Task: estimate the transition-state theory on optB88-vdW//r²SCAN+rVV10 result for the reaction HfI4 → HfI4* (between the inhibitors) at a full inhibitor layer of (dimethylamino)trimethylsilane (bound by SiMe3(NMe2) + H* → SiC3H9* + C2H7N; 2.5 per nm²), less one molecule per cell, on a-HfO$_2$ (6.7 OH/nm²) (A = 1.19 nm², P = 10 Pa) (remark: not checked against measurements; a higher saddle may lie on the way; a lower path may exist; from a constrained structure, not a true saddle; one patch of a glass that a learned potential made; the top may be a constrained point on the way into the layer; with estimated vibrations).
Answer: log10(k/s⁻¹) from the adsorbed state at 250 °C 5.3

Task: estimate the transition-state theory on optB88-vdW//r²SCAN+rVV10 result for the reaction [I]* + Ru(EtCp)2 → EtCp* + [I]Ru(EtCp) (Ru(EtCp)2 = bis(ethylcyclopentadienyl)ruthenium) at a full inhibitor layer of iodoethane (bound by EtI → C2H5* + I*; 1.7 per nm²) on clean TiN(100) (A = 1.78 nm², P = 10 Pa) (remark: not checked against measurements; no saddle was found; the products lie above the transition state; with estimated vibrations).
Answer: log10 of the reactive sticking coefficient at 250 °C -18.4